Simulation summary

PBEsol gives Sc2Ti6N (Fm-3m) (+3% uniaxial strain along [001]) a theoretical energy band gap of 0.00 eV.

HSE06 gives AlLiF6 (aluminum lithium fluoride) (R-3) (in the AlAgF6 lattice) (remark: doubtful: a missing or small moment may come from starting with too little spin, or none) a theoretical energy band gap of 0.00 eV.

HSE06 predicts that Pd10AlGaAs2 (I4/mmm) has a theoretical energy band gap of 0.00 eV.

LDA predicts that AsOF (P21) (under biaxial strain of +1% in the (010) plane, other dimensions fixed) has a theoretical energy band gap of 3.69 eV.

HSEsol gives KNiGaF6 (potassium nickel gallium fluoride) (P312) (FM configuration) a theoretical energy band gap of 6.32 eV.

HSE06 gives MnRu2Al3 (P4/mmm) (on the lattice of MnFe2Al3) a theoretical energy band gap of 0.00 eV.

HSE06 gives Ga3N2As (R32) a theoretical energy band gap of 2.45 eV.

HSEsol gives the Sc-Hf-Bi compound ScHfBi (P4/nmm) a theoretical energy band gap of 0.00 eV.

HSE06 gives the Ta-Au compound TaAu3 (Fm-3m) a theoretical energy band gap of 0.00 eV.

optB88-vdW predicts that C2H6Zn (P21/c) has a theoretical energy band gap of 4.37 eV.

HSE06 predicts that the Ta-Ir-Al compound TaIr3Al2 (P4/mmm) (pressurized to 20 GPa) has a theoretical energy band gap of 0.00 eV.

HSE12s gives Ga3N2Sb (R32) a theoretical energy band gap of 1.73 eV.

PBEsol gives monoclinic NbTe2 (C2/m) ((010)-plane biaxial strain: +3%) a theoretical energy band gap of 0.00 eV. As measured, unstrained NbTe2 (C2/m) has a band gap of 0 eV (a metal, no gap).

HSE06 predicts that CsCdCoH6 (cesium cadmium cobalt hydride) (P312) (pressurized to 12 GPa) has a theoretical energy band gap of 3.26 eV.

CAM-B3LYP gives MgBeSe2 (I-42d) a theoretical energy band gap of 6.52 eV.

HSE06 gives Na2YAsO4 (P2/m) a theoretical energy band gap of 2.40 eV.

HSE06 predicts that Rb2CsNbO4 (rubidium cesium niobium oxide) (I-42m) has a theoretical energy band gap of 4.98 eV.

HSE06 gives ScCu2O4 (I41/a) (on the lattice of GdCu2O4) a theoretical energy band gap of 0.00 eV.

mBEEF predicts that La4Sc2O (lanthanum scandium oxide) (I4/mmm) has a theoretical energy band gap of 0.00 eV.

PBEsol gives Cs2TiF2Br4 (C2/m) a theoretical energy band gap of 1.54 eV.

PBE0 gives C8H6Se2 (P21/c) a theoretical energy band gap of 3.82 eV.

PBEsol gives the Ir-Ag compound Ir4Ag3 (I4/mmm) a theoretical energy band gap of 0.00 eV.

r2SCAN predicts that the V-Pt-Zn compound VPt3Zn2 (P4/mmm) has a theoretical energy band gap of 0.00 eV.

HSE06 gives MnFeNi4Ga2 (P4/mmm) (+1% uniaxial strain along [001]) (remark: doubtful: it relaxed to a cell whose proportions differ from the given one's by over 8%) a theoretical energy band gap of 0.00 eV.

SCAN predicts that CaRhAs (calcium rhodium arsenide) (P213) has a theoretical energy band gap of 0.00 eV.

PBEsol predicts that Hf4CuAu3Ge8 (I-42m) has a theoretical energy band gap of 0.00 eV.

HSE06 gives Ag2CaSiS4 (Pmn21) ((001)-plane biaxial strain: +3%) a theoretical energy band gap of 2.89 eV.

r2SCAN predicts that CuCo2CrO4 (copper cobalt chromium oxide) (C2/m) (under biaxial strain of +2.4% in the (001) plane, other dimensions fixed) has a theoretical energy band gap of 0.00 eV.

HSE06 predicts that the Zr-Pt-Cu compound ZrPt6Cu (P4/mmm) (pressurized to 4 GPa) has a theoretical energy band gap of 0.00 eV.

r2SCAN+SOC gives La4Ag5Au (Amm2) a theoretical energy band gap of 0.00 eV.

HSE06 gives the Au-Pt compound Au7Pt2 (P-31m) a theoretical energy band gap of 0.00 eV.

HSE06 gives Rb2SrSn2Se4 (rubidium strontium tin selenide) (C2/m) (in the Rb2SrSn2S4 lattice) a theoretical energy band gap of 1.10 eV.